Crystal	Space group	Case	Functional	Result
orthorhombic K3CuSn2Si2(100) surface	#59	-	r2SCAN	surface energy 0.37 J/m2
orthorhombic MnGeO4	#65	temperature: 300, mass of: Mn, mass: 28.1	Boltzmann equation in r²SCAN, with Mn's mass set to 28.1	mean width of the phonons, as a share of their frequency, at 300 K by the Boltzmann equation in r2SCAN, with one element's mass changed 0.89 %; share of the lattice thermal conductivity that is tunnelling between modes at 300 K by the Boltzmann equation in r2SCAN, with one element's mass changed 0.58 %; share of the heat-carrying phonons' scattering that is by four-phonon collisions at 300 K by the Boltzmann equation in r2SCAN, with one element's mass changed 3.6 %; free path beyond which half of the heat is carried at 300 K by the Boltzmann equation in r2SCAN, with one element's mass changed 70.8 nm